Formula; Space group; Theory; Remark; Result
Ni3O2(BO3); P2/m; r2SCAN meta-GGA; the magnetic order is undecided; "maximum local magnetic moment 1.67 Bohr magnetons; magnetisation μ_0M 0.14 T; modulus of the electron spin polarization P(E_F) 89 %; E(lowest non-FM order) − E(FM) -14 meV per magnetic atom"
Cs7Co2O10; Fmmm, #69; r2SCAN+U; -; "maximum local magnetic moment 2.82 Bohr magnetons; magnetisation μ_0M 0.29 T; E(lowest non-FM order) − E(FM) 12 meV per magnetic atom"